| Crystal | Space group | Case | Theory | Remark | Formation energy E_f [eV] |
|---|---|---|---|---|---|
| Al3Pt4La2Si | P-4m2 | neutral Pt interstitial, vs. pure elements, 30 atoms/cell | r2SCAN | - | 0.66 |
| PtIr3Zr2Si4 | P-4m2 | neutral antisite Ir on the Zr sublattice, vs. pure elements, 40 atoms/cell | mBEEF | doubtful: it includes the strain energy of another functional's geometry | 4.42 |
| Zr2MgN | R3m | neutral Mg vacancy, vs. pure elements, 28 atoms/cell | PBEsol | - | 2.22 |
| Hf3Zr2S5Se5 | P3m1 | neutral S-on-Se antisite (site 1 of 5), 45-atom cell, from the pure elements | r2SCAN+D3(BJ) | - | -0.48 |
| Al2Ga4PAs5 | Pm | neutral Ga vacancy (site 2 of 4), vs. pure elements, 24 atoms/cell | PET-OMat-S+D3(BJ) (machine-learned potential) | - | 3.58 |
| rutile-type silicon(IV) oxide | - | neutral Si vacancy, 24-atom simulation cell, O-rich chemical potentials | PBEsol | - | 5.69 |
| CaZn2 | P63/mmc | neutral Zn vacancy (6-fold site), 36-atom cell, Zn-rich | HSE06 | doubtful: it includes the strain energy of another functional's geometry | 1.50 |
| Au3PtSc4 | Pmmm | neutral antisite Au on the Sc sublattice (next to 8 Au), vs. pure elements, 32 atoms/cell | r2SCAN | - | 0.51 |
| ZnCu11Y | P-1 | neutral Cu vacancy (next to 10 Cu), vs. pure elements, 26 atoms/cell | PBEsol | - | 1.19 |
| MoAs | P3m1 | neutral As interstitial, 36-atom cell, As-rich | HSE06 | doubtful: it includes the strain energy of another functional's geometry | 5.00 |
| Al4MgLi3 | P-4m2 | neutral antisite Al on the Li sublattice (next to 8 Al, 2 Li and 2 Mg), vs. pure elements, 32 atoms/cell | PBEsol | doubtful: it relaxed to a cell whose proportions differ from the given one's by over 8% | 0.63 |
| CaPd6In6 | C2/m | neutral Pd vacancy (site 2 of 2), 26-atom cell, from the pure elements | WC | doubtful: it includes the strain energy of another functional's geometry | 1.59 |